Compound	Space group	Theory	Calculated E_g [eV]
ordered Zr0.5Hf0.5O2	P21, monoclinic	LDA	3.68